Computed values

crystal & symmetry & theory & theoretical energy band gap [eV] \\
\hline
tetragonal AlCu$_{6}$Ge & P4/mmm, no. 123 & WC & 0.00 \\